Simulation summary

[DFT-HSE06] Hg2Zn4S5Se (R3m), -1% biaxial strain in the (0001) plane (remark: without LO-TO splitting): highest phonon wavenumber at q = 0 (without LO–TO splitting) = 338 cm⁻¹